DFT (r2SCAN) predicts that Li6CdGe3Te2Se4S4 [C2, No. 5] has a net magnetization of 0.00 μ_B/atom.
hybrid DFT (HSE06) gives InSn2Te2I [Cmcm, No. 63] a computed band gap E_g of 0.15 eV.
r2SCAN+rVV10 predicts that the P4O6(10-1) surface [P21/m, No. 11] has a surface energy σ of 0.10 J/m2.
r2SCAN+rVV10 predicts that ordered Cu2Sn0.5Si0.5Te3 [P1, No. 1] has a shear modulus of 25 GPa and a Young's modulus of 67 GPa.